Within HISS, orthorhombic NiAu₅Cu₆ (010) (Cmmm, #65) (film thickness 11.7 Å) is found to have a theoretical band gap of 0.00 eV.
tetragonal Hf₂Sb (I4/mmm, #139) was studied in HSEsol, where its theoretical band gap equals 0.00 eV.
orthorhombic LaTaN₂O (010) (Pbcm, #57) (film thickness 8.4 Å) was studied in HSE06 hybrid DFT, where its theoretical band gap equals 2.83 eV. Experiment gives bulk LaTaN2O (phase not stated) an optical gap of 2.0 eV (powder, diffuse reflectance onset).
Within BLYP, orthorhombic ZrMoSi (100) (Pnma, #62) (film thickness 10.4 Å) is found to have a theoretical band gap of 0.00 eV.
rhombohedral Co₂Pd₂Ni (112̄0) (R3m, #160) (film thickness 7.8 Å) was studied in HSE12s, where its theoretical band gap equals 0.00 eV.
monoclinic Y₂Cu₂O₅ (100) (C2/m, #12) (film thickness 22.9 Å) was studied in r2SCAN+D3(BJ), where its theoretical band gap equals 0.00 eV.
monoclinic ZnCdSiF₈ (Cm, #8) was studied in mBJ, where its theoretical band gap equals 7.14 eV.
The (10-10) surface of TaRu5 (P-62m) (16.4 Å film) was studied in SG4, where its theoretical band gap equals 0.00 eV.
Within HSE06 hybrid DFT, RbK2SnSb3 (Cm) is found to have a theoretical band gap of 0.17 eV.
NiTi2O5 (Cmcm) was studied in HISS, where its theoretical band gap equals 4.17 eV.
monoclinic NaAgF₂ (100) (C2/m, #12) (film thickness 10.9 Å) was studied in DFT (PBEsol), where its theoretical band gap equals 2.00 eV.
Within DFT-LDA, monoclinic Zr₄C₂SO (C2/m, #12) is found to have a theoretical band gap of 0.00 eV.
Within HSE06 hybrid DFT, the (100) surface of Y3Pt (Pnma) (3.5 Å film) is found to have a theoretical band gap of 0.00 eV.
Within HSE06 hybrid DFT, the (101) surface of Zr4CoPd (P4/mcc) (6.2 Å film) is found to have a theoretical band gap of 0.00 eV.
FeSn2 (I4/mcm) was studied in mBEEF (remark: not the ground state), where its theoretical band gap equals 0.00 eV.
rhombohedral CdSnAsSb (112̄0) (R3m, #160) (film thickness 6.7 Å) was studied in r2SCAN+SOC, where its theoretical band gap equals 0.00 eV.
A freestanding sheet of monoclinic NbCo₂Te₃ (P2₁/m, #11) (2-layer-thick film) was studied in HSEsol, where its theoretical band gap equals 0.00 eV.
Within HSE06 hybrid DFT, the (110) surface of Ti2Ga3 (P4/m) (8.8 Å film) is found to have a theoretical band gap of 0.00 eV.
The (110) surface of Pu (Fddd) (10.3 Å film) was studied in HSE06 hybrid DFT, where its theoretical band gap equals 0.00 eV. As measured, bulk Pu (γ, orthorhombic, Fddd) has a band gap of 0 eV (metallic, no gap).
rock-salt YN (Fm-3m) was studied in evGW@r2SCAN, where its theoretical band gap equals 0.90 eV. In experiments on YN (Fm-3m), the band gap is 1.5 eV.
orthorhombic Ba₃Au₄ (010) (Immm, #71) (film thickness 11.7 Å) was studied in HSE06 hybrid DFT, where its theoretical band gap equals 0.00 eV.
Within HSE06 hybrid DFT, orthorhombic La₃Ni₂Si₃ (110) (Cmcm, #63) (film thickness 7.6 Å) is found to have a theoretical band gap of 0.00 eV.
CdCoO2 (P4/mmm) was studied in r2SCAN meta-GGA, where its theoretical band gap equals 0.00 eV.
Within HISS, orthorhombic EuZnCuGa₂ (I2₁2₁2₁, #24) is found to have a theoretical band gap of 0.00 eV.
hexagonal Mg₃RhPt₂In₃ (101̄0) (P6̄2m, #189) (film thickness 20.0 Å) was studied in HSE06 hybrid DFT, where its theoretical band gap equals 0.00 eV.
The (110) surface of MoRh3Al2 (P4/mmm) (6.1 Å film) was studied in HSE06 hybrid DFT, where its theoretical band gap equals 0.00 eV.
Within DFT (PBEsol), rhombohedral BeZn₄S₃Te₂ (R3m, #160) is found to have a theoretical band gap of 0.44 eV.
orthorhombic K₂Ag₂GeSe₄ (010) (Fddd, #70) (film thickness 13.7 Å) was studied in HSE06 hybrid DFT, where its theoretical band gap equals 2.26 eV. Experimentally, bulk K2Ag2GeSe4 (orthorhombic) has a band gap of 2.0 eV.
tetragonal Zr₂TaGe₂ (101) (P4/mbm, #127) (film thickness 9.9 Å) was studied in HISS, where its theoretical band gap equals 0.00 eV.
Within DFT (PBEsol), triclinic Au₃Sn₃BiSb₂ (P1, #1) is found to have a theoretical band gap of 0.00 eV.
Within HSE06 hybrid DFT, tetragonal K₂NiCl₄ (001) (I4/mmm, #139) (film thickness 15.0 Å) is found to have a theoretical band gap of 3.14 eV.
monoclinic Pt₃Pd₂Ga (010) (C2/m, #12) (film thickness 12.5 Å) was studied in HSE06 hybrid DFT, where its theoretical band gap equals 0.00 eV.